First-principles data

r2SCAN+D3(BJ) predicts that a free-standing 2D crystal of BaRh2F12 (No. 2) (2-layer) has a highest spin moment of any atom of 1.064 μB.